GaAlP₂ in P3m1 was studied in SevenNet-l3i5+D3(BJ) (machine-learned potential), where its min. optical phonon freq. at Γ (imag. as negative) equals 95.92 1/cm. Within MACE-MPA-0 (machine-learned potential), V₃O₄ in Fd3̄m (-2.4% (001) biaxial strain) is found to have an energy relative to the unstrained structure of 6.603 meV/atom and a ⟨σ_∥⟩ (tension positive) of -3.832 GPa. InGaSe₂ in R3m was studied in PBE+D3(BJ), where its elastic modulus C13 equals 12.58 GPa, its elastic modulus C33 equals 35.68 GPa, its elastic modulus C44 equals 10.48 GPa and its polycrystalline Poisson's ratio ν (Hill average) equals 0.255. Within r2SCAN, SeMoO₆ in P4/mmm (7.5 GPa) is found to have a V/N of 12.1 Å^3/atom.